With transition-state theory on HSE06-D3(BJ)//r2SCAN+rVV10 (no better than guessing on published processes), we obtain for the initial uptake of bis(ethylcyclopentadienyl)ruthenium after the inhibitor aniline (100 Pa; a full layer wherever it stays) on (100) face of Cu2O with 5.6 bridging OH groups per square nanometer, as a model of natively oxidized copper, against methylated amorphous SiO2 with 2.8 Si-CH3 and 1.4 OH groups per square nanometer, as a model of SiOCH (p_precursor = 10 Pa) (remark: r2SCAN+rVV10 missed its lab check on sticking probabilities; first steps on ideal surfaces, not a film's selectivity; one patch of a glass that a learned potential made; the limits are for a further step that takes 1 s or no time; the slab may have a lower form; this approach missed its lab check on selectivity; uptake on SiOCH is rough; uptake on oxidised Cu is rough) a lower-bound log₁₀ uptake-rate ratio, oxidised Cu/SiOCH, at 150 °C of -22.0 and an upper limit of the base-10 logarithm of the uptake rate on oxidised copper relative to SiOCH at 150 °C of -18.7.